First-principles data

Task: estimate the DFT-LDA result for Ga-doped tetragonal (P42/nmc) Hf0.5Zr0.5O2 with Ga on 12.5% of cation sites and compensating vacancies on 3.12% of O sites (coherent with the (111) plane of the polar phase at -2% biaxial strain, in its own most stable orientation, one SQS supercell (Hf14Zr14Ga4O62)) (remark: not checked against measurements; the tetragonal cell is distorted, and is tetragonal only on average).
Answer: orientationally averaged ε_∞ 5.20

Task: estimate the DFT-LDA result for HfO2 with the monoclinic P21/c structure and dual cation substitution by Sc (9.38%) and P (9.38%) (stress-free, Hf26Sc3P3O64 SQS supercell, one configuration) (remark: not checked against measurements).
Answer: orientationally averaged ε_∞ 4.81

Task: estimate the r2SCAN+rVV10 result for the tetragonal polymorph of Hf0.5Zr0.5O2 (P42/nmc) with carbon replacing 3.12% of the host cations (stress-free, Zr16Hf15CO64 SQS supercell, one configuration) (remark: not checked against measurements; the tetragonal cell is distorted, and is tetragonal only on average).
Answer: orientationally averaged ε_∞ 4.83

Q: What does GGA-PBEsol give for tetragonal (P42/nmc) ZrO2 with Ba on 3.12% of the cation sites and Nb on 6.25% of the cation sites (stress-free, one quasi-random Zr29Nb2BaO64 cell) (remark: not checked against measurements; the tetragonal cell is distorted, and is tetragonal only on average; the cell is held, and may deform if free)?
A: The orientationally averaged ε_∞ is 5.62.

Q: What does r2SCAN+rVV10 give for polar orthorhombic (Pca21) ZrO2 with La on 3.12% of the cation sites, Al on 3.12% of the cation sites and compensating vacancies on 1.56% of the O sites (stress-free, one quasi-random Zr30LaAlO63 cell) (remark: not checked against measurements)?
A: The orientationally averaged ε_∞ is 5.01.

Task: estimate the r²SCAN result for polar orthorhombic (Pca21) ZrO2 with Tm on 12.5% of the cation sites and compensating vacancies on 3.12% of the O sites (stress-free, one quasi-random Zr28Tm4O62 cell) (remark: not checked against measurements; the polar phase is strongly distorted).
Answer: orientationally averaged ε_∞ 4.87

Task: estimate the r²SCAN result for ZrO2:Sn (Pca2₁, Sn on 12.5% of cation sites) (stress-free, Zr28Sn4O64 SQS supercell, one configuration) (remark: not checked against measurements).
Answer: orientationally averaged ε_∞ 4.95

Q: What does HSE give for tetragonal (P42/nmc) Hf0.25Zr0.75O2 with uncompensated O vacancies on 4.69% of the O sites (stress-free, Zr24Hf8O61 SQS supercell, one configuration) (remark: not checked against measurements)?
A: The orientationally averaged ε_∞ is 5.31.

Q: What does r2SCAN+rVV10 give for tetragonal (P42/nmc) Hf0.5Zr0.5O2 with Sc on 6.25% of the cation sites and compensating vacancies on 1.56% of the O sites (clamped to the polar phase's (111) plane at -2% biaxial strain, in its own lowest orientation, one quasi-random Hf15Zr15Sc2O63 cell) (remark: not checked against measurements; the tetragonal cell is distorted, and is tetragonal only on average)?
A: The orientationally averaged ε_∞ is 4.84.

Q: What does r²SCAN give for monoclinic P21/c ZrO2 with 12.5% cation-site Fe doping and 3.12% of O sites vacant for charge compensation (stress-free, Zr28Fe4O62 SQS supercell, one configuration) (remark: not checked against measurements)?
A: The orientationally averaged ε_∞ is 5.02.

Task: estimate the GGA-PBEsol result for monoclinic (P21/c) ZrO2 with Ge on 12.5% of the cation sites, with the dopants filling adjacent cation planes in turn, normal to the polar phase's b axis (stress-free, Zr28Ge4O64 cell) (remark: not checked against measurements).
Answer: orientationally averaged ε_∞ 5.21

Task: estimate the DFT-LDA result for the tetragonal polymorph of Hf0.5Zr0.5O2 (P42/nmc) with cerium replacing 6.25% of the host cations (coherent with the (111) plane of the polar phase at +2% biaxial strain, in its own most stable orientation, one SQS supercell (Hf15Zr15Ce2O64)) (remark: not checked against measurements; the tetragonal cell is distorted, and is tetragonal only on average).
Answer: orientationally averaged ε_∞ 5.49